DFT-HSE06 gives a neutral missing lead atom in Cs$_{2}$AgPbCl$_{6}$ (space group No. 87) (40-atom cell) (remark: doubtful: the average over energy may be far from the value at the Fermi level itself, and can even change the other way) a density of states within about 0.4 eV of the Fermi level of 0.118 states/eV per atom.